First-principles data

Mg4Nb2O9 in P-3c1 was studied in DD-RSH-CAM with spin-orbit coupling, where its calculated DD-RSH-CAM direct–fundamental gap difference Eg,dir − Eg equals 0.00 eV. Within r²SCAN, CuCdVO4 in Cmcm is found to have a shear modulus G of 36 GPa and an elastic modulus (E) of 97 GPa. Within r²SCAN, Cu₂ZrSeS₂ in C2/m, monoclinic is found to have a ρ_calc of 4.96 g/cm3, an energy above the convex hull of competing phases of 2 meV atom⁻¹ and a cohesive energy per atom of 4.63 eV per atom. The (130) face of Ba₃Zn₂Al in C2/c, monoclinic was studied in r²SCAN, where its surface energy γ equals 0.5 J m-2. Ni₂RhB in Cmcm, orthorhombic was studied in r²SCAN (remark: the magnetic order is undecided), where its highest magnetic moment on any atom equals 0.21 Bohr magnetons, its μ_0M_s equals 0.16 T, its magnitude of the spin polarisation of the Fermi-level density of states equals 40 % and its energy change from FM to the most stable non-FM ordering equals 2 meV per magnetic atom. A neutral S-site vacancy (V_S) in cesium tetrathiomolybdate (Cs₂MoS₄) in Pnma, orthorhombic (S-rich growth conditions) was studied in r²SCAN, where its energy of formation equals 2.8 eV. Within r2SCAN+rVV10, the (112) face of tetragonal calcium titanate perovskite is found to have a surface energy γ of 1.4 J m-2. Ti₂SnO₆ in P4₂/mnm, tetragonal was studied in a search for surface states (r2SCAN), where its calculated energy range of the band gap covered by surface states equals 0.06 eV, its calculated intrusion of filled surface bands into the bulk gap equals 0.00 eV and its calculated in-gap extent of unoccupied surface states below the bulk CBM equals 0.06 eV. Within r²SCAN, ordered Mg₀.₈Hg₀.₂S in R3m, rhombohedral is found to have a hydrogenic donor binding energy of 69.1 meV, a donor Bohr radius of 12.8 angstrom and an effective static dielectric constant seen by a point charge of 8.2. Within r2SCAN+rVV10, pyrochlore mercury pyroantimonate is found to have a calculated energy band gap of 0.5 eV. Within DD-r2SCANH with spin-orbit coupling, BaSr₃Zr₄O₁₂ in Pm, monoclinic is found to have a calculated energy band gap of 6.1 eV. Ti₃NbN₄ in Pm3̄m, cubic was studied in r²SCAN, where its heat of formation equals -1.7 eV per atom. Within r2SCAN+rVV10, Sc2S5O13 in P-1 is found to have a ρ_calc of 2.96 g/cm3, an energy above the convex hull of competing phases of 198 meV atom⁻¹ and a cohesive energy per atom of 4.86 eV per atom. Pt₂CuSn₄ in R3̄m, rhombohedral was studied in r2SCAN+rVV10, where its heat of formation equals -0.4 eV per atom. The (110) face of Nb₄WSi₃ in I4/mcm, tetragonal was studied in r²SCAN, where its surface energy γ equals 2.6 J m-2. Ir on the Pt site (Ir_Pt) in PtC₈S₄F₁₂ in P2₁/c, monoclinic was studied in the study of a defect (r2SCAN+rVV10, against HSE06's band edges), where its dopant formation energy at mid-gap equals 1.32 eV. Within r²SCAN, Sc₆O₅ in C2/m, monoclinic is found to have a cell volume per atom of 12 Å³ per atom. antiperovskite La₃AlN was studied in anisotropic Eliashberg theory in r2SCAN, where its r2SCAN superconducting critical temperature from the anisotropic Eliashberg equations equals 0.2 K. Within r²SCAN, FeBe₈Ge₃Si₄P₁₆ in I4̄, tetragonal (remark: the magnetic order is undecided) is found to have a total magnetic moment per atom of 0.1 μ_B/atom. Sr₂Mg₁₇ in R3̄m, rhombohedral was studied in r2SCAN+rVV10, where its heat of formation equals -0.1 eV per atom. Nd₂Fe₄Co₁₃ in R3m, rhombohedral was studied in r²SCAN, where its cell volume per atom equals 13 Å³ per atom. Within r²SCAN, the (01-12) surface of Co2Ga2Ge in P-3m1 (no spin) is found to have a surface energy γ of 1.6 J m-2. Nb₂W₃ in I4/mmm, tetragonal was studied in r²SCAN, where its cell volume per atom equals 17 Å³ per atom. Ba₃SrTi₄O₁₂ in I4mm, tetragonal was studied in G0W0 from r2SCAN, where its calculated Eg^G₀W₀ equals 3.55 eV.